First-principles data

orthorhombic CaGeO<sub>3</sub> perovskite
functional: DFT-r2SCAN
calculated band-gap energy: 2.9 eV

ordered Mg<sub>0.375</sub>Zn<sub>0.625</sub>S in P3m1, P<sub>S</sub> defect (site 5 of 8), 1 out of 24
functional: DFT (LDA)
remark: doubtful: it includes the strain energy of another functional's geometry
substitution energy: 3.8 eV